DFT results

r2SCAN run on PaCo5P2 in Immm finished: Bader partial charge averaged over Pa sites = 1.72 e, Bader partial charge averaged over Co sites = -0.08 e, Bader partial charge averaged over P sites = -0.65 e
r2SCAN+rVV10 run on AgRb4Br3 in Cmmm finished: Bader partial charge averaged over Rb sites = 0.81 e, Bader partial charge averaged over Ag sites = -0.72 e, Bader partial charge averaged over Br sites = -0.85 e
r2SCAN run on silver sesquioxide in Fdd2 finished: Bader partial charge averaged over Ag sites = 1.24 e, Bader partial charge averaged over O sites = -0.83 e
r2SCAN+U run on Fe5Bi4SrO15 in P1 finished: Bader partial charge averaged over Sr sites = 1.64 e, Bader partial charge averaged over Bi sites = 1.93 e, Bader partial charge averaged over Fe sites = 1.87 e, Bader partial charge averaged over O sites = -1.25 e
r2SCAN run on ZnAg2F4 in Pbam finished: Bader partial charge averaged over Ag sites = 0.76 e, Bader partial charge averaged over Zn sites = 1.50 e, Bader partial charge averaged over F sites = -0.76 e
r2SCAN+rVV10 run on C12H26S2 in P-1 finished: Bader partial charge averaged over C sites = 0.01 e, Bader partial charge averaged over H sites = 0.00 e, Bader partial charge averaged over S sites = -0.03 e
r2SCAN run on Rh2ScY in P4/mmm finished: Bader partial charge averaged over Y sites = 1.59 e, Bader partial charge averaged over Sc sites = 1.58 e, Bader partial charge averaged over Rh sites = -1.59 e
r2SCAN+U+rVV10 run on MnCs2GeBr6 in Fm-3m finished: Bader partial charge averaged over Cs sites = 0.86 e, Bader partial charge averaged over Mn sites = 1.35 e, Bader partial charge averaged over Ge sites = 1.04 e, Bader partial charge averaged over Br sites = -0.68 e
r2SCAN+rVV10 run on CH7N7O4 in P-1 finished: Bader partial charge averaged over C sites = 1.83 e, Bader partial charge averaged over H sites = 0.48 e, Bader partial charge averaged over O sites = -0.52 e, Bader partial charge averaged over N sites = -0.44 e
r2SCAN run on IrAg6F12 in R-3 finished: Bader partial charge averaged over Ag sites = 0.98 e, Bader partial charge averaged over Ir sites = 2.13 e, Bader partial charge averaged over F sites = -0.67 e
r2SCAN run on indium oxide fluoride in Fddd finished: Bader partial charge averaged over In sites = 2.06 e, Bader partial charge averaged over O sites = -1.27 e, Bader partial charge averaged over F sites = -0.79 e
r2SCAN run on Al3Au2Sr2 in C2/m finished: Bader partial charge averaged over Sr sites = 1.31 e, Bader partial charge averaged over Au sites = -2.66 e, Bader partial charge averaged over Al sites = 0.90 e
r2SCAN run on BiAlO3 in I4/mcm finished: Bader partial charge averaged over Bi sites = 1.98 e, Bader partial charge averaged over Al sites = 2.60 e, Bader partial charge averaged over O sites = -1.53 e
r2SCAN run on InCu2Yb2 in P4/mbm finished: Bader partial charge averaged over Yb sites = 1.31 e, Bader partial charge averaged over Cu sites = -0.94 e, Bader partial charge averaged over In sites = -0.73 e
r2SCAN run on MoPt2-type Pt2V in Immm finished: Bader partial charge averaged over V sites = 1.30 e, Bader partial charge averaged over Pt sites = -0.65 e
r2SCAN+rVV10 run on CdK2CsCl5 in Immm finished: Bader partial charge averaged over Cs sites = 0.88 e, Bader partial charge averaged over K sites = 0.86 e, Bader partial charge averaged over Cd sites = 1.21 e, Bader partial charge averaged over Cl sites = -0.76 e
r2SCAN run on Zn2PdZr in Pmmn finished: Bader partial charge averaged over Zr sites = 1.51 e, Bader partial charge averaged over Pd sites = -1.01 e, Bader partial charge averaged over Zn sites = -0.25 e
r2SCAN run on SrWO4 in P21/c finished: Bader partial charge averaged over Sr sites = 1.71 e, Bader partial charge averaged over W sites = 2.91 e, Bader partial charge averaged over O sites = -1.15 e
r2SCAN run on Pd3La2P4 in P-4m2 finished: Bader partial charge averaged over La sites = 1.65 e, Bader partial charge averaged over Pd sites = -0.29 e, Bader partial charge averaged over P sites = -0.60 e
r2SCAN run on Ni2Zr5Sb in I4/mcm finished: Bader partial charge averaged over Zr sites = 1.13 e, Bader partial charge averaged over Ni sites = -1.86 e, Bader partial charge averaged over Sb sites = -1.92 e
r2SCAN+rVV10 run on K7O2I2Cl in I4/mmm finished: Bader partial charge averaged over K sites = 0.80 e, Bader partial charge averaged over O sites = -1.52 e, Bader partial charge averaged over I sites = -0.83 e, Bader partial charge averaged over Cl sites = -0.88 e
r2SCAN run on Ba5Bi2O10 in Cc finished: Bader partial charge averaged over Ba sites = 1.58 e, Bader partial charge averaged over Bi sites = 2.48 e, Bader partial charge averaged over O sites = -1.28 e
r2SCAN run on indium(III) tungstate in Pbcn finished: Bader partial charge averaged over In sites = 2.15 e, Bader partial charge averaged over W sites = 3.01 e, Bader partial charge averaged over O sites = -1.11 e
r2SCAN run on TiFe6Ga in P4/mmm finished: Bader partial charge averaged over Ti sites = 1.24 e, Bader partial charge averaged over Fe sites = -0.19 e, Bader partial charge averaged over Ga sites = -0.10 e